Simulation summary

Compound & Case & Method & Remark & Result \\
\hline
rock-salt MgO with 5 Be for Mg in 16 formula units & lowest arrangement found, stress-free, space group P1, pseudocubic axes a ≤ b ≤ c, single domain at 0 K and fixed strain & DFT (PBEsol) & the same calculation in r2SCAN+rVV10 missed its lab check; the rock-salt cell is probably only metastable; r2SCAN+rVV10 misses the rise in permittivity seen in real (Be,Mg)O films & average static permittivity ⟨εs⟩ 10.1; a-axis static dielectric constant 9.90; static permittivity in the b direction 10.0; static permittivity εc 10.5 \\
erbium-doped tetragonal Hf0.5Zr0.5O2 (space group P42/nmc) with Er on 6.25% of its cation sites and compensating vacancies on 1.56% of its O sites & +2% biaxial strain relative to the polar phase's (111) plane, lowest-energy orientation for this phase, one Hf15Zr15Er2O63 SQS cell & DFT-LDA & the same calculation in r2SCAN+rVV10 missed its lab check; the tetragonal cell is distorted, and is tetragonal only on average; functionals disagree widely & orientationally averaged static dielectric constant, clamped cell 56.9; static permittivity normal to the film at fixed strain, with its fourfold axis at about 55° to the film's normal 25.2; smallest principal static relative permittivity, strain-clamped 20.8; intermediate principal static dielectric constant (strain-clamped) 29.6; highest principal static k value at fixed strain 120.4 \\
rutile modification of TiO2 & (100) film at -3% biaxial strain, space group Pnnm, the ideal rutile cell's axes, single domain at 0 K and fixed strain & r²SCAN+rVV10 with PBEsol's Born charges and ε∞ & this method missed its lab check; undoped rutile TiO2 comes out much too soft & average static permittivity ⟨εs⟩ 153; static dielectric constant εs normal to the film plane 194; a-axis static dielectric constant 194; static permittivity in the b direction 103; static permittivity εc 162 \\
CaTiO3 perovskite with 2 Ga on Ti sites and 1 oxygen vacancy per 8 f.u. & most favorable arrangement found, cell and ions relaxed, space group Pm, pseudo-cubic axes with a ≤ b ≤ c, monodomain fixed-strain response at 0 K & r²SCAN+rVV10 with PBEsol's Born charges and ε∞ & this method missed its lab check; functionals disagree over twofold along one direction; the cell is polar, so this may be a frozen ferroelectric's response; r2SCAN+rVV10 overestimates undoped CaTiO3's permittivity & average static permittivity ⟨εs⟩ 118; a-axis static dielectric constant 80.5; static permittivity in the b direction 77.3; static permittivity εc 197 \\